Calculated properties

NbSiSe in P4/nmm, tetragonal, Si-site As, 1 out of 8 by PET-OMat-S (machine-learned potential) (remark: doubtful: it includes the strain energy of another functional's geometry) => substitution energy 1.03 eV
MgCd2S3 in Cm, monoclinic, neutral S monovacancy (site 3 of 6), 36-atom cell, μi = μi(pure element) by r2SCAN => formation enthalpy 3.25 eV